TASK on r2SCAN geometries predicts that Zn2SnO4 (P4122), with 12.5% of Sn replaced by Mo (1.5 × 10^21 cm^-3) (periodic array of neutral dopants, at the undoped r2SCAN lattice, no spin-orbit coupling) (remark: not checked against measurements) has a band centre of the majority-spin Mo d states in the conduction band above the VBM of 6.22 eV, a lower band edge of the majority-channel Mo d resonance in the conduction band with respect to the VBM of 5.86 eV, a majority-spin Mo d CB resonance, upper edge above Ev of 6.69 eV, an occupation of the Mo d level in the conduction band in the majority-spin channel of 0.0 % and a Mo weight of the majority-spin Mo d level in the conduction band of 37 %.